ordered AlSb0.75As0.25 (P-43m, #215) / PET-OMAD-S (machine-learned potential) / bulk modulus 54 GPa
InBAs2 (11-20) (R3m, #160), d_slab = 7.6 Å / GGA-PBEsol / electron affinity 4.4 eV
cubic BaF2 (111) (Fm-3m, #225), d_slab = 14.5 Å / WC / E_surf 0.4 J/m²; vs measured: surface energy 0.28 J/m² ((111) face, cleavage)
Pd, thin (10-10)-oriented layer, roughly 14 Å in thickness, outermost Pd sites occupied by Ru / GGA-PBE / magnetization M 0.6 μB per atom